Calculated properties

Q: What does r2SCAN+rVV10 give for the (10-10) surface of WC-type ZrS [P-6m2]?
A: The surface energy is 1.86 J/m².

Task: estimate the r²SCAN result for a (112)-oriented surface of diplatinum silicide (Pt2Si) [I4/mmm].
Answer: surface energy 1.52 J/m²

Task: estimate the r²SCAN result for the intermetallic CaAu6(112) surface [C2/c].
Answer: surface energy 0.89 J/m²

Q: What does r²SCAN give for the (104) surface of Mn3Co4Al [I4/mmm]?
A: The surface energy is 2.57 J/m².

Q: What does r²SCAN give for the intermetallic La2Cu3(010) surface [Cmcm]?
A: The surface energy is 0.62 J/m².

Task: estimate the r²SCAN result for a (10-1)-oriented surface of calcium neodymium niobium oxide (Ca2NdNbO6) [Pc].
Answer: surface energy 1.24 J/m²

Task: estimate the r2SCAN+rVV10 result for a (12-32)-oriented surface of potassium strontium iodide (K4SrI6) [R-3c].
Answer: surface energy 0.21 J/m²

Task: estimate the r²SCAN result for a (01-12)-oriented surface of lithium tantalum oxide (Li2Ta4O11) [R-3c].
Answer: surface energy 1.08 J/m²

Q: What does r²SCAN give for the (100) surface of Cu4MnTe4 [C2/m]?
A: The surface energy is 0.07 J/m².

Q: What does r2SCAN+rVV10 give for the intermetallic Pd4Zn(01-18) surface [R-3m]?
A: The surface energy is 1.84 J/m².

Q: What does GGA-PBEsol give for the B4 Ba4 Ca1 Li1 O28 Si8(100) surface [Fmm2]?
A: The surface energy is 0.87 J/m².

Task: estimate the r²SCAN result for the Ba7 Ca1 O16(100) surface [Cm].
Answer: surface energy 0.35 J/m²

Task: estimate the r²SCAN result for the (010) surface of Sr4Zr3O10 [Fmm2].
Answer: surface energy 0.90 J/m²

Q: What does r²SCAN give for the (110) surface of ScNiRu [Imma] (no spin)?
A: The surface energy is 2.25 J/m².

Task: estimate the r²SCAN result for the (101) surface of Si2BP [I-42d].
Answer: surface energy 1.81 J/m²

Q: What does r²SCAN give for the (10-10) surface of CaCu5-type LaNi5 [P6/mmm]?
A: The surface energy is 1.84 J/m².